Simulation summary

formula  symmetry  theory  result
SrMgCu2Ga2  P-3m1  DFT (r2SCAN)  spectral reflectance R(λ) at 450 nm 56 %; spectral reflectance R(λ) at 550 nm 47 %; spectral reflectance R(λ) at 633 nm 63 %; spectral reflectance R(λ) at 650 nm 65 %
C17H12BrNO  P-1  r2SCAN+rVV10  theoretical direct band gap 2.86 eV
AgCoTe4  C2/m  r2SCAN+rVV10  ⟨q_Bader⟩(Ag) 0.09 e; ⟨q_Bader⟩(Co) 0.17 e; ⟨q_Bader⟩(Te) -0.06 e
Ag5CsCl8  P-1  hybrid DFT (HSE06)  theoretical VBM–CBM gap 0.32 eV
Al2AgSe4  I-4  hybrid DFT (HSE06)  theoretical VBM–CBM gap 0.00 eV
CaTi3(BO3)4  C2  r2SCAN+U  mean atomic volume 10.3 A^3/atom
RuFeTaSc  P4mm  DFT (r2SCAN)  electric field gradient (EFG) Vzz at scandium nuclei -0.47 ×10²¹ V/m²; scandium electric field gradient (EFG) asymmetry parameter 0.00; absolute value of eQV_zz/h at the scandium nucleus 2.49 MHz; max. NQR freq. (Sc) 0.533 MHz; electric field gradient (EFG) Vzz at tantalum nuclei 4.18 ×10²¹ V/m²; tantalum electric field gradient (EFG) asymmetry parameter 0.00
Ca5Sr  Cm  DFT (r2SCAN)  ⟨q_Bader⟩(Sr) 0.76 e
thallium(III) selenide (Tl2Se3)  C2/c  r2SCAN+rVV10  elastic stiffness constant C44 7.5 GPa; elastic stiffness constant C55 16.2 GPa; elastic stiffness constant C66 2.7 GPa; elastic stiffness constant C15 2.6 GPa; elastic stiffness constant C25 1.5 GPa; elastic stiffness constant C35 7.2 GPa
Ta2Co2Rh  P4/mbm  DFT (r2SCAN)  magnetic moment 0.00 μ_B/atom
Ir5NiY6  Cmmm  DFT (r2SCAN)  magnetic moment 0.06 μ_B/atom
C20H28Cu3N4O16  P-1  r2SCAN+rVV10  absolute difference between majority- and minority-spin VBM energies 0.34 eV; opposite-spin CBM relative to the overall CBM 0.01 eV